transition-state theory on r2SCAN+rVV10 (no better than guessing on published processes) run on bare Mo(110) versus amorphous SiO2 with 4.1 OH per nm², initial uptake of HfCl4 after the inhibitor acetic acid (100 Pa; a layer with a one-molecule gap in each cell wherever it stays), precursor at 10 Pa (remark: this method missed its lab check on sticking probabilities; first steps on ideal surfaces, not a film's selectivity; one patch of a glass that a learned potential made; the slab has a lower form; this approach missed its lab check on selectivity; uptake on SiO2 may be too low) finished: log10 of the uptake rate ratio of Mo(110) to SiO2 at 150 °C = 0.0